DFT results

* low-density amorphous InGaZnO4 (5.53 g/cm³), Ga atom (neighbours O at 1.82, 1.84, 1.84 and 1.88 Å; nearest metal In at 2.93 Å), quenched, defect-free, sample ID 1: r²SCAN ΔSCF (remark: not checked against measurements; a learned potential made the glass) ΔBE(Ga 2p) relative to the Ga mean in the defect-free film 0.00 eV